Simulation summary

r2SCAN run on amorphous InGaZnO4 (cooled at 3 K/ps), O atom (bonded to 1 Ga and 2 Zn; 3.08 Å from the defect) at an O vacancy (charge 0; the missing O was bonded to 1 In, 1 Ga and 2 Zn; nearest metals Ga at 1.5 Å, Zn at 1.5 Å, In at 2.2 Å, Zn at 2.5 Å and Zn at 3.6 Å) (remark: not checked against measurements; a learned potential made the glass; with the core hole its sign may differ) finished: initial-state O 1s binding-energy shift (relative to its element's mean in the defect-free film) = -0.07 eV, initial-state O 1s binding-energy shift (relative to the same atom without the defect) = -0.21 eV